DFT results

Ag₂HgGeSeTe₃ (Cm, monoclinic), (010)-oriented surface, 8.9 Å thick film by vdW-DF2 => ionization potential 5.6 eV
EuCdPb (P6₃mc, hexagonal), (11-20)-oriented surface, 5.0 Å thick film by r2SCAN => ionization potential 3.6 eV